{"compound": "NH2/NH-terminated β-Si3N4(0001) (6.0 NH2/nm², 6.0 NH/nm²)", "system": "etch step (*N)HfF3 + HF(g) → *NH + HfF4(g) (HF breaking the last Hf-N back bond; once the site has reacted with 2 HF; Hf in place of the reacting Si atom; the site also has a dative bond to *NH2), 1.50 nm² surface cell", "method": "r²SCAN+rVV10", "ZPE correction to the reaction energy (separated reactants → separated products) [eV]": 0.05}
{"compound": "hydroxylated rutile SnO2(110), with 4.7 terminal OH and 4.7 bridging OH per nm²", "system": "reaction O-Sn(NMe2)3* + H2O → O-Sn(NMe2)2(OH)* + HNMe2 (co-reactant's ligand exchange; following O-H* + Sn(NMe2)4 → O-Sn(NMe2)3* + HNMe2; the grafted Sn is bonded to one O and one OH of the surface), 1.29 nm² cell", "method": "r²SCAN+rVV10", "remark": "other bonds change too; sensitive to the slab's thickness", "ZPE correction to the reaction energy, separated reactants → separated products [eV]": 0.09}
{"compound": "otherwise H-covered Si(001)-2×1, strained by +1.5% in its plane", "system": "reaction Cl* + H* → HCl(g) (recombinative desorption) at the two atoms of one dimer (Si-Cl and Si-H), 2.44 nm² cell", "method": "r²SCAN+rVV10", "remark": "a bare dimer is flat rather than buckled in some state; on this stretched face a flat dimer may be lower", "zero-point vibrational energy (ZPVE) correction to the reaction energy for forming the separated products [eV]": -0.08}
{"compound": "non-crystalline AlN", "system": "reaction Al-N + HBr → Al-Br + H-N of one molecule with one Al-N bond, at one representative 1.9 Å Al–N bond, attacked Al coordinated by 4 N, leaving N by 4 Al at 112°, 116° and 121° to that bond", "method": "r²SCAN+rVV10", "remark": "a learned potential made the glass; other bonds change too; the molecule falls apart with no barrier; the attacked bond doesn't fully break", "ZPE-corrected minus uncorrected reaction energy (both measured from the free gas and the empty glass) [eV]": 0.18}
{"compound": "W(110) with 0.9 F/nm² on the terrace", "system": "etch step *WF4 + *F → WF5(g) (the W is an adatom, and takes F from the terrace), 1.13 nm² surface cell", "method": "r²SCAN+rVV10", "remark": "the open-shell product is less sure", "zero-point energy correction to the reaction energy, products separated [eV]": -0.03}
{"compound": "silicon-rich amorphous SiN:H network in which H makes up 13% of the atoms (Si52N56H16 cell)", "system": "reaction Si-N + HF → Si-F + H-N of one molecule with one Si-N bond, for one typical Si–N bond of length 1.71 Å, Si bound to 1 H and 3 N, departing N bound to 3 Si, Si–N–Si angles of 115° and 118° to this bond", "method": "r²SCAN+rVV10", "remark": "the glass is a bond-switching model; the attacked bond doesn't fully break", "ZPE-corrected minus uncorrected reaction energy (both measured from the free gas and the empty glass) [eV]": 0.13}
{"compound": "otherwise H-covered 4H-SiC(0001) with bilayer steps", "system": "reaction SiHCl3(g) → SiHCl2* + Cl* (dissociative adsorption) at two neighbouring atoms of a step's edge (bare C and bare C), 2.62 nm² cell", "method": "r²SCAN+rVV10", "zero-point vibrational contribution to the energy of reaction, with the separated reactants as the zero of energy and the product as the final state [eV]": 0.07}
{"compound": "clean Re(0001)", "system": "etch step XeF2(g) → F (on 1 Re) + XeF (on 3 Re) (XeF2 breaking its Xe-F bond), 1.05 nm² surface cell", "method": "r²SCAN+rVV10", "difference in zero-point vibrational energy between the product and the separated reactants [eV]": -0.01}
{"compound": "5-coordinate surface site on α-AlF3(01-12)", "system": "ligand transfer F* + SiCl2(CH3)2 → Cl* + SiFCl(CH3)2, which hands Cl to a top Al atom (originally bonded to 5 F), 1.92 nm² surface cell", "method": "r²SCAN+rVV10", "remark": "the ligand ends on another atom", "ZPE correction to the reaction energy (separated reactants → separated products) [eV]": 0.00}
{"compound": "a-Si2N2O with coverages of 1.7 nm⁻² for NH2, 3.4 nm⁻² for OH and 3.4 nm⁻² for NH", "system": "etch step (*NH)2(*O)SiF + HF(g) + NH3(g) → (*NH)(*O)SiF2 + *NH2 + NH3(g) (HF breaking the Si-N back bond, with NH3 as the proton's relay), site: Si, initial bonds (Å): F 1.59, O 1.64, N 1.69, N 1.71, bond broken: 1.71 Å, cell area: 1.18 nm²", "method": "r²SCAN+rVV10", "remark": "its edge-sharing tetrahedra may be unusually reactive; one patch of a glass that a learned potential made; one site of one small amorphous model; the surface is metastable, as it has a lower form", "ZPE correction to the reaction energy (separated reactants → separated products) [eV]": 0.11}
{"compound": "p(2×2) buckled-dimer reconstruction of clean Ge(100)", "system": "etch step ClF3(g) → ClF2 (on 1 Ge) + F (on 1 Ge) (ClF3 breaking its Cl-F bond), 1.28 nm² surface cell", "method": "r²SCAN+rVV10", "zero-point energy difference, product minus isolated reactants [eV]": 0.00}
{"compound": "Ta(110) with 3.3 Cl/nm² on the terrace", "system": "etch step *TaCl + *Cl → TaCl2(g) (the Ta is an adatom, and takes Cl from the terrace), 1.23 nm² surface cell", "method": "r²SCAN+rVV10", "remark": "the open-shell product is less sure", "zero-point energy correction to the reaction energy, products separated [eV]": -0.05}
{"compound": "Mo(110) with 0.9 Cl/nm² on the terrace", "system": "etch step *MoCl3 + *Cl → MoCl4(g) (the Mo is an adatom, and takes Cl from the terrace), 1.12 nm² surface cell", "method": "r²SCAN+rVV10", "remark": "the initial surface has a lower form; the open-shell product is less sure", "zero-point energy correction to the reaction energy, products separated [eV]": -0.02}
{"compound": "amorphous SiO2 with 4.1 OH/nm²", "system": "reaction O-H* + (O)2AlEt* → (O)3Al* + C2H6 (later ligand exchange; following O-H* + AlEt3 → O-AlEt2* + C2H6 and then O-H* + O-AlEt2* → (O)2AlEt* + C2H6; the grafted Al is bonded to two O of the surface), 1.45 nm² surface cell", "method": "r²SCAN+rVV10", "remark": "may be largely strain; one patch of a glass that a learned potential made", "zero-point vibrational energy (ZPVE) correction to the reaction energy for forming the separated products [eV]": -0.01}
{"compound": "amorphous SiOₓ with x = 1.75 (modelled as Si40O70)", "system": "reaction Si-O + H2O → Si-OH + H-O of one molecule with one Si-O bond, at one 1.63 Å bond picked as typical, with the attacked Si bonded to 4 O, and the leaving O to 2 Si at an angle of 139° to the bond", "method": "r²SCAN+rVV10", "remark": "the glass is a bond-switching model; other bonds change too", "ZPE-corrected minus uncorrected reaction energy (both measured from the free gas and the empty glass) [eV]": 0.14}
{"compound": "Si0.5Ge0.5(100)-(2×1), with one H on each dimer atom", "system": "etch step H(g) → H (on its neighbour Si), with the surface's Ge-Si parted (the first reaction of H• near the Ge-Si dimer bond of (*Si)2(*SiH)GeH), at a site where one Si atom starts bonded to H at 1.49, Ge at 2.38, Ge at 2.39, Ge at 2.44 Å, 1.22 nm² cell", "method": "r²SCAN+rVV10", "remark": "one random arrangement of the alloy", "difference in zero-point vibrational energy between the product and the separated reactants [eV]": 0.20}
{"compound": "clean Ir(111)", "system": "reaction InMe3 → InMe2* + Me* (dissociative adsorption), 1.02 nm² surface cell", "method": "r²SCAN+rVV10", "zero-point vibrational contribution to the energy of reaction, with the separated reactants as the zero of energy and the product as the final state [eV]": 0.05}
{"compound": "Cu(100) with 8.9 F/nm² on the terrace", "system": "etch step *CuF + *F → CuF2(g) (the Cu is an adatom, and takes F from the terrace), 1.01 nm² surface cell", "method": "r²SCAN+rVV10", "remark": "the open-shell product is less sure", "zero-point energy correction to the reaction energy, products separated [eV]": -0.01}
{"compound": "clean GaN(11-20)", "system": "reaction Mg(C5H5)2(g) → MgC5H5* + C5H5* (dissociative adsorption; MgC5H5 goes to the Ga atom and C5H5 to the N atom) at two bonded surface atoms (bare Ga and bare N), 1.14 nm² cell", "method": "r²SCAN+rVV10", "remark": "one fragment hasn't reached its own site", "zero-point vibrational contribution to the energy of reaction, with the separated reactants as the zero of energy and the product as the final state [eV]": 0.04}
{"compound": "non-crystalline TiO2", "system": "reaction Ti-O + H2O → Ti-OH + H-O of one molecule with one Ti-O bond, single typical site: bond length 2.02 Å, Ti under attack with 6 O neighbors, departing O with 3 Ti neighbors and angles to the bond of 101° and 138°", "method": "r²SCAN+rVV10", "remark": "a learned potential made the glass; other bonds change too; the attacked bond doesn't fully break", "ZPE-corrected minus uncorrected reaction energy (both measured from the free gas and the empty glass) [eV]": 0.12}
{"compound": "non-crystalline In2O3", "system": "reaction In-O + HF → In-F + H-O of one molecule with one In-O bond, attack on the In of one InO5 unit, at a 2.05 Å bond selected for a low-lying product, leaving O shared by 3 In at 100° and 141° to that bond", "method": "r²SCAN+rVV10", "remark": "a learned potential made the glass; other bonds change too; the molecule falls apart with no barrier; the attacked bond doesn't fully break", "ZPE-corrected minus uncorrected reaction energy (both measured from the free gas and the empty glass) [eV]": 0.09}
{"compound": "hydrogenated a-SiCN containing 39 atom % H (Si36N22C28H54 supercell)", "system": "reaction Si-N + H2S → Si-SH + H-N of one molecule with one Si-N bond, at one reaction site screened for a low transition-state energy, with a 1.77 Å bond, first shell of attacked Si: 2 N and 2 C, of leaving N: 1 H and 2 Si at 116° and 118° from that bond", "method": "r²SCAN+rVV10", "remark": "the glass is a bond-switching model; the attacked bond doesn't fully break", "ZPE-corrected minus uncorrected reaction energy (both measured from the free gas and the empty glass) [eV]": 0.20}
{"compound": "CoSi2(111) (clean, Si-Co-Si termination)", "system": "etch step CCl4(g) → CCl3 (near the surface, with no covalent bond to it) + Cl (on 1 Co and 1 Si) (CCl4 breaking its C-Cl bond), 1.10 nm² surface cell", "method": "r²SCAN+rVV10", "remark": "the path was followed in a higher electronic state", "difference in zero-point vibrational energy between the product and the separated reactants [eV]": 0.00}
{"compound": "non-crystalline Ta2O5", "system": "reaction Ta-O + NH3 → Ta-NH2 + H-O of one molecule with one Ta-O bond, single typical site: bond length 2.13 Å, Ta under attack with 6 O neighbors, departing O with 3 Ta neighbors and angles to the bond of 98° and 147°", "method": "r²SCAN+rVV10", "remark": "a learned potential made the glass; other bonds change too; the attacked bond doesn't fully break", "ZPE-corrected minus uncorrected reaction energy (both measured from the free gas and the empty glass) [eV]": 0.13}